(methylcyclopentadienyl)trimethylplatinum on pristine tantalum (110), coverage 0.81 per nm², intact
functional: rev-vdW-DF2
remark: partly dissociated, with a bond stretched by over 18%; at best metastable, as a reacted form is lower in r2SCAN+rVV10
shortest bond from adsorbate Pt to surface Ta: 2.69 Å